DFT results

Within r²SCAN+rVV10, a surface Cl atom (bonded to Zn of the adsorbate; 0.8 Å below the adsorbate-free surface's top heavy atom) beside reacted ZnEt2 (split into C2H5ClZn (with Cl from the slab, on Cl) and C2H5 (on Ge)) on (2×1)-reconstructed Si₀.₅Ge₀.₅(100) with each dimer atom capped by a single Cl (coverage 0.82 per nm²) (remark: one random arrangement of the alloy; other products may be lower) is found to have a chlorine–zinc bond distance to the adsorbate of 2.17 Å.